Calculated properties

compound & symmetry & case & theory & remark & calculated minimum direct band gap [eV] \\
\hline
Fe$_{3}$GaN & Pm$\bar{3}$m & - & hybrid DFT (HSE06) & doubtful & 0.781 \\
Se2S & C2 & - & HSE06+D3 & - & 2.862 \\
CdZn$_{7}$S$_{4}$Se$_{4}$ & P3m1 & - & hybrid DFT (HSE06) & - & 1.867 \\
CaPbF6 & Fm-3m & at 4 GPa & hybrid DFT (HSE06) & - & 6.362 \\